At the BEEF-vdW level, Ba$_{2}$HfTaO$_{6}$ in P4/mmm (-2% biaxial strain in the (110) plane) shows an electronic density of states near the Fermi level (within about 0.2 eV) of 0.248 states/eV per atom, an energy relative to the unstrained structure of 13.51 meV/atom and a mean in-plane normal stress in the tension-positive convention of -7.614 GPa.
At the CAM-B3LYP level, Ba$_{6}$SSe$_{3}$Te$_{2}$ in C2/m (-2.4% biaxial strain in the (100) plane) shows a theoretical direct band gap of 5.513 eV.
According to PBEsol, Hf$_{2}$Zr$_{2}$CN$_{3}$ in P3m1 (remark: without LO-TO splitting) has a maximum zone-center phonon frequency (no LO-TO splitting) of 693 cm⁻¹.
At the BLYP level, InGa2Al2P5 in C222 (remark: doubtful: it includes the strain energy of another functional's geometry) shows a ΔE vs. I$\bar{4}$m2 order of -3.628 meV/atom.